According to r²SCAN+rVV10, C5H3NO5 (C2/c, no. 15) has a mean Bader charge (C) of 0.65 e, a mean Bader charge (H) of 0.33 e, a mean Bader charge (O) of -0.91 e and a mean Bader charge (N) of 0.30 e.
At the r2SCAN level, Ho4 In1 Rh1 (F-43m, no. 216) shows a mean Bader charge (Ho) of 1.01 e, a mean Bader charge (Rh) of -2.46 e and a mean Bader charge (In) of -1.53 e.
At the r2SCAN level, As1 Ni6 Te2 (I4mm, no. 107) shows a mean Bader charge (Ni) of 0.06 e, a mean Bader charge (As) of -0.20 e and a mean Bader charge (Te) of -0.08 e.
At the r2SCAN level, Zr2RuGa3 (P63/mmc) shows a mean Bader charge (Zr) of 1.28 e, a mean Bader charge (Ru) of -1.35 e and a mean Bader charge (Ga) of -0.40 e.
According to r2SCAN, Ge1 Rh1 Zr4 (I422, no. 97) has a mean Bader charge (Zr) of 0.84 e, a mean Bader charge (Rh) of -1.79 e and a mean Bader charge (Ge) of -1.59 e.
According to r²SCAN+rVV10, As1 Bi1 Te4 Tl2 (P2/m, no. 10) has a mean Bader charge (Tl) of 0.43 e, a mean Bader charge (Bi) of 0.79 e, a mean Bader charge (As) of 0.29 e and a mean Bader charge (Te) of -0.48 e.
At the r²SCAN+rVV10 level, Br1 Cl2 Zr1 (Amm2, no. 38) shows a mean Bader charge (Zr) of 1.94 e, a mean Bader charge (Br) of -0.59 e and a mean Bader charge (Cl) of -0.68 e.
According to r²SCAN+U, Co10 Ge3 O16 (R-3m, no. 166) has a mean Bader charge (Co) of 1.39 e, a mean Bader charge (Ge) of 2.45 e and a mean Bader charge (O) of -1.33 e.
According to r2SCAN, Fe4 Pd1 Ti1 (F-43m, no. 216) has a mean Bader charge (Ti) of 1.42 e, a mean Bader charge (Fe) of -0.16 e and a mean Bader charge (Pd) of -0.79 e.
At the r²SCAN+U level, FrGdW2O8 (C2/c) shows a mean Bader charge (Fr) of 0.91 e, a mean Bader charge (Gd) of 2.28 e, a mean Bader charge (W) of 3.13 e and a mean Bader charge (O) of -1.18 e.
According to r2SCAN, Co1 P1 Sb1 (Pbca, no. 61) has a mean Bader charge (Co) of -0.01 e, a mean Bader charge (Sb) of 0.38 e and a mean Bader charge (P) of -0.38 e.
At the r²SCAN+U+rVV10 level, Br4 Cs2 F2 W1 (C2/m, no. 12) shows a mean Bader charge (Cs) of 0.87 e, a mean Bader charge (W) of 2.20 e, a mean Bader charge (Br) of -0.62 e and a mean Bader charge (F) of -0.74 e.